tetragonal Pd1 Pt6 W1 in P4/mmm; r2SCAN; bulk modulus K: 268 GPa
hexagonal Sn3 Zr5 in P63/mcm; r2SCAN; avg. Im ε_inter for λ from 800 to 2500 nm: 27
tetragonal Ag1 As1 In2 S2 in I-4m2; r²SCAN+rVV10; effective mass of conduction electrons within the a–b plane: 0.061 m₀; m_e* along c: 0.097 m₀
orthorhombic Sr1 Te4 Y2 in Pnma; r²SCAN+rVV10; heat of formation: -1.79 eV/atom
Mg2CuGa3 in Pmm2; r2SCAN; interband contribution to ε_2 at 3 eV: 15; interband contribution to ε_2 at 5 eV: 4.1
orthorhombic F5 Rb2 Y1 in Pnma; r²SCAN + spin-orbit coupling; spin splitting ΔE_VB: 0.00 meV; linear spin-splitting coefficient for holes: 0.00 eV Å; energy separation of the spin-split conduction bands: 0.00 meV; CB spin-splitting coefficient α: 0.00 eV Å
La4IrSi in P21/m; r2SCAN; d_NN(La–Ir): 2.83 Å; d_NN(La–Si): 3.12 Å
CdI2-type vanadium(II) chloride; r²SCAN+U+rVV10; Weiss constant θ: -221 K; vs measured: Curie-Weiss temperature = -437 K (CdI2 type, magnetic susceptibility)